First-principles data

hexagonal Cu₄PdSr (space group P6̄m2) / DFT-r2SCAN / volume per atom 16 Å^3/atom
PbTi3O7 (space group P21/m) / r²SCAN with spin–orbit coupling / valence-band spin-splitting energy 0.00 meV / spin-splitting parameter α of the valence band 0.00 eV Å / spin splitting ΔCB 0.00 meV / spin-splitting coefficient α for conduction electrons 0.00 eV Å